Q: What does LAK on r²SCAN geometries give for an O atom (neighbours Ga at 1.87 Å (which has 3 O), Zn at 1.93 Å (4 O), In at 2.19 Å (5 O), In at 2.63 Å (4 O); 2.85 Å from the defect) at an O vacancy (charge +1; the missing O was bonded to 2 In and 1 Ga; nearest metals Ga at 1.8 Å, In at 2.1 Å, Zn at 3.3 Å, In at 3.5 Å and In at 3.7 Å) in InGaZnO4 (amorphous, low density, 4.75 g/cm³) (remark: a learned potential made the glass; this form is never the stable one in HSE06)?
A: The s contribution to the local spin moment in the PAW sphere is 0.010 electrons and the p-orbital spin population in the atom's PAW sphere is 0.088 electrons.

Q: What does LAK on r²SCAN geometries give for a Zn atom (neighbours O at 1.96, 2.01 and 2.06 Å; nearest metal Zn at 2.63 Å; 1.77 Å from the defect) with the most spin in its sphere at an O vacancy (charge +1; the missing O was bonded to 3 Zn; nearest metals Zn at 1.7 Å, Zn at 1.8 Å, Zn at 2.1 Å, Zn at 2.9 Å and Zn at 3.2 Å) in non-crystalline In-Zn oxide of metal composition In:Zn = 1:2 (remark: a learned potential made the glass; it may ionize in a larger cell; this form is never the stable one in HSE06)?
A: The s contribution to the local spin moment in the PAW sphere is 0.066 electrons, the p-orbital spin population in the atom's PAW sphere is 0.056 electrons and the d component of the site-projected spin magnetisation (PAW sphere) is 0.006 electrons.

Task: estimate the LAK on r²SCAN geometries result for a Ga atom (neighbours O at 1.85, 1.89, 1.93 and 1.97 Å; nearest metal Ga at 2.87 Å; 2.0 Å from the defect) at an O vacancy (charge +1; the missing O was bonded to 3 Ga; nearest metals Ga at 1.7 Å, Ga at 2.0 Å, Ga at 2.3 Å, Ga at 3.1 Å and Ga at 3.6 Å) in amorphous Ga2O3 (remark: a learned potential made the glass; this form is never the stable one in HSE06).
Answer: s contribution to the local spin moment in the PAW sphere 0.011 electrons, p-orbital spin population in the atom's PAW sphere 0.013 electrons and d component of the site-projected spin magnetisation (PAW sphere) 0.010 electrons

Q: What does HSE06 on r²SCAN geometries give for a Ga atom (neighbours O at 1.82, 1.83, 1.87 and 1.91 Å; nearest metal Zn at 3.02 Å; 5.03 Å from the defect) at an O vacancy (charge +1; the missing O was bonded to 1 Ga and 2 Zn; nearest metals Ga at 1.7 Å, Zn at 1.9 Å, Zn at 2.3 Å, Ga at 3.0 Å and Ga at 3.5 Å) in non-crystalline Ga-Zn oxide of metal composition Ga:Zn = 1:2 (remark: a learned potential made the glass; this form is never the stable one in HSE06)?
A: The s contribution to the local spin moment in the PAW sphere is 0.002 electrons, the p-orbital spin population in the atom's PAW sphere is 0.002 electrons and the d component of the site-projected spin magnetisation (PAW sphere) is 0.001 electrons.

Q: What does DFT (r2SCAN) give for an H atom (nearest O at 0.990 and 2.41 Å; its O has Ga at 1.96 Å (which has 5 O), In at 2.18 Å (6 O), Zn at 2.29 Å (5 O)) at an O vacancy holding two H (charge +1; as one H on metal and a hydroxyl; the missing O was bonded to 2 Ga and 2 Zn; nearest metals Zn at 1.7 Å, Ga at 1.9 Å, Ga at 2.3 Å, Zn at 2.5 Å and Ga at 3.4 Å) in amorphous mixed oxide of indium, gallium and zinc in the atomic proportions 1:3:2 (remark: a learned potential made the glass; it may ionize in a larger cell; this form is never the stable one in HSE06)?
A: The s contribution to the local spin moment in the PAW sphere is -0.003 electrons.

Task: estimate the DFT (r2SCAN) result for an O atom (neighbours In at 2.16 Å (which has 5 O), In at 2.17 Å (4 O), In at 2.20 Å (5 O), In at 2.28 Å (6 O); 2.92 Å from the defect) at an O vacancy (charge +1; the missing O was bonded to 3 In; nearest metals In at 2.0 Å, In at 2.2 Å, In at 2.3 Å, In at 3.1 Å and In at 3.6 Å) in amorphous mixed oxide of indium, gallium and zinc in the atomic proportions 10:1:1 (remark: a learned potential made the glass; it may ionize in a larger cell; this form is never the stable one in HSE06).
Answer: s contribution to the local spin moment in the PAW sphere 0.007 electrons and p-orbital spin population in the atom's PAW sphere 0.044 electrons

Q: What does HSE06 on r²SCAN geometries give for an In atom (neighbours O at 2.09, 2.11, 2.13, 2.16 and 2.27 Å; nearest metal Ga at 2.94 Å; 3.9 Å from the defect) at an O vacancy (charge +1; the missing O was bonded to 2 Ga and 1 Zn; nearest metals Ga at 1.5 Å, Ga at 1.6 Å, Zn at 3.0 Å, Zn at 3.1 Å and Zn at 3.5 Å) in amorphous mixed oxide of indium, gallium and zinc in the atomic proportions 1:3:6 (remark: a learned potential made the glass; this form is never the stable one in HSE06)?
A: The s contribution to the local spin moment in the PAW sphere is 0.005 electrons, the p-orbital spin population in the atom's PAW sphere is 0.002 electrons and the d component of the site-projected spin magnetisation (PAW sphere) is 0.001 electrons.

Q: What does DFT (r2SCAN) give for an O atom (neighbours Zn at 1.94 Å (which has 4 O), Ga at 2.00 Å (5 O), In at 2.24 Å (5 O), In at 2.26 Å (5 O); 2.63 Å from the defect) at interstitial H (charge 0; as H on metal; nearest metals Zn at 1.7 Å, Zn at 1.8 Å, In at 2.9 Å, In at 3.3 Å and In at 3.5 Å) in amorphous mixed oxide of indium, gallium and zinc in the atomic proportions 2:1:2 (remark: a learned potential made the glass; the structure isn't a minimum in HSE06; this form is never the stable one in HSE06)?
A: The s contribution to the local spin moment in the PAW sphere is 0.003 electrons and the p-orbital spin population in the atom's PAW sphere is 0.082 electrons.

Q: What does LAK on r²SCAN geometries give for a Ga atom (neighbours O at 1.82, 1.82 and 1.91 Å; nearest metal Ga at 3.13 Å; 1.73 Å from the defect) with the most spin in its sphere at an O vacancy (charge +1; the missing O was bonded to 3 Ga; nearest metals Ga at 1.7 Å, Ga at 2.0 Å, Ga at 2.1 Å, Ga at 2.8 Å and Ga at 3.4 Å) in amorphous In-Ga-Zn oxide (In:Ga:Zn = 1:4:1) (remark: a learned potential made the glass; this form is never the stable one in HSE06)?
A: The s contribution to the local spin moment in the PAW sphere is 0.105 electrons, the p-orbital spin population in the atom's PAW sphere is 0.115 electrons and the d component of the site-projected spin magnetisation (PAW sphere) is 0.005 electrons.

Q: What does DFT (r2SCAN) give for an In atom (neighbours O at 2.05, 2.12, 2.16, 2.24, 2.25 and 2.33 Å; nearest metal Zn at 3.01 Å; 4.72 Å from the defect) at an O vacancy holding two H (charge +1; as H2; the missing O was bonded to 2 In and 2 Zn; nearest metals In at 2.1 Å, Zn at 2.3 Å, In at 2.6 Å, Zn at 3.0 Å and Ga at 3.4 Å) in amorphous mixed oxide of indium, gallium and zinc in the atomic proportions 1:1:2 (remark: a learned potential made the glass; it may ionize in a larger cell; this form is never the stable one in HSE06)?
A: The s contribution to the local spin moment in the PAW sphere is 0.006 electrons, the p-orbital spin population in the atom's PAW sphere is 0.002 electrons and the d component of the site-projected spin magnetisation (PAW sphere) is 0.001 electrons.

Task: estimate the LAK on r²SCAN geometries result for a Ga atom (neighbours O at 1.78, 1.84 and 1.91 Å; nearest metal In at 3.01 Å; 2.72 Å from the defect) with the most spin in its sphere at an O vacancy (charge +1; the missing O was bonded to 2 In, 1 Ga and 1 Zn; nearest metals In at 2.4 Å, In at 2.4 Å, Zn at 2.5 Å, Ga at 2.7 Å and Ga at 3.2 Å) in amorphous mixed oxide of indium, gallium and zinc in the atomic proportions 2:1:3 (remark: a learned potential made the glass; it may ionize in a larger cell; this form is never the stable one in HSE06).
Answer: s contribution to the local spin moment in the PAW sphere 0.044 electrons, p-orbital spin population in the atom's PAW sphere 0.059 electrons and d component of the site-projected spin magnetisation (PAW sphere) 0.017 electrons

Q: What does HSE06 on r²SCAN geometries give for an In atom (neighbours O at 2.06, 2.08, 2.10, 2.19 and 2.27 Å; nearest metal Zn at 3.07 Å; 4.53 Å from the defect) at interstitial H (charge 0; as H on metal; nearest metals Zn at 1.7 Å, Zn at 2.1 Å, Zn at 2.8 Å, Zn at 3.0 Å and Zn at 3.1 Å) in non-crystalline In-Zn oxide of metal composition In:Zn = 1:3 (remark: a learned potential made the glass; the structure isn't a minimum in HSE06; this form is never the stable one in HSE06)?
A: The s contribution to the local spin moment in the PAW sphere is -0.001 electrons, the p-orbital spin population in the atom's PAW sphere is 0.000 electrons and the d component of the site-projected spin magnetisation (PAW sphere) is 0.000 electrons.